Calculated properties

## monoclinic KTl2BSe3 (021) surface (P2_1/m)
r²SCAN+rVV10 results
surface energy γ: 0.31 J m-2

## Zr4Zn2O (Fd-3m)
r²SCAN results
calculated density: 7.07 g/cc
decomposition energy (negative if stable): -9 meV atom⁻¹
E_coh per atom: 5.12 eV atom⁻¹
DOS(EF): 0.39 per eV per atom